Simulation summary

We ran r²SCAN+rVV10 shifted to the HSE06 gap on LiC5H3O2N4·2H2O (P1) and found that its threshold energy for direct absorption of 1 per micrometer is 4.46 eV, its calculated absorption onset relative to the band gap is 0.17 eV, its threshold energy for direct absorption of 10 per micrometer is 4.49 eV, its α at 589 nm (direct transitions only) is 0.00 per μm and its ideal solar conversion efficiency of a 0.5 micron thick PV cell without phonon-assisted absorption is 0.0 %.
When Ba2VI6 (P21/c) is calculated with r²SCAN+U+rVV10, the E_f is -1.65 eV atom⁻¹.